Calculated properties

PBE gives cubic sodium hexafluorophosphate (NaPF6) (Fm-3m, No. 225) an average electron effective mass of 0.67 m_e.
TPSS gives orthorhombic Ba2O9SrZr3 (Cmmm, No. 65) an average electron effective mass of 0.49 m_e.
PBE+U gives rhombohedral CoLiOSe (R3m, No. 160) (at p = 3 GPa) an average electron effective mass of 2.24 m_e.
PBEsol gives tetragonal BaCaMg2O4 (P4/mmm, No. 123) an average electron effective mass of 0.27 m_e.
r2SCAN gives CdHgZn2S4 (Cm) an average electron effective mass of 0.15 m_e.
PBE predicts that Zn2MgBr6 (P-3m1) has an average electron effective mass of 0.34 m_e.
PBE predicts that monoclinic Pb6S3SeTe2 (C2/m, No. 12) (remark: doubtful) has an average electron effective mass of 0.15 m_e.
WC gives K4Br3Cl (Im-3m) an average electron effective mass of 0.33 m_e.
r2SCAN predicts that monoclinic CGeO4 (C2, No. 5) has an average electron effective mass of 0.69 m_e.
PBEsol predicts that hexagonal tin dioxide (SnO2) (P6_222, No. 180) has an average electron effective mass of 0.36 m_e. Experimentally, SnO2 (P42/mnm) has an electron mass of 0.3 m_e (density-of-states).
PBE gives monoclinic Ge5SSeTe3 (Cm, No. 8) (uniaxial strain ∥ [010]: +1%) an average electron effective mass of 0.19 m_e.
r2SCAN predicts that trigonal AlLaO6Sc2 (P-3m1, No. 164) has an average electron effective mass of 0.86 m_e.